DFT results

formula & case & method & remark & Cl 2p3/2 BE (vs. E_vac of the adsorbate-free surface, one-point calibration to experiment) [eV] \\
\hline
adsorbate-free In2O3(111) in the bixbyite structure & Cl atom (bonded to 2 In of the surface) of reacted BCl3 (split into BCl2 (on O) and Cl (on In)), surface concentration Γ = 0.56 nm⁻² & r2SCAN ΔSCF on r2SCAN+rVV10 geometries & its lab check passed, but had no case like this; other products may be lower & 203.51 \\
AlN(0001) with 3/4 ML of F (1 ML = one per top-layer Al atom) & Cl atom (bonded to Si, and to Al of the surface; Cl-Si 2.34 Å, Cl-surface Al 2.33 Å; one of 2 alike) of intact adsorbed SiCl4, surface concentration Γ = 1.00 nm⁻² & HSE06 ΔSCF on r2SCAN+rVV10 geometries & its lab check passed, but had no case like this; the slab has an unscreened polarization field; the slab's own field lowers the top's lines by roughly 0.55 eV against the substrate's; at best metastable, as a reacted form is lower; a bond of the surface opens & 206.06 \\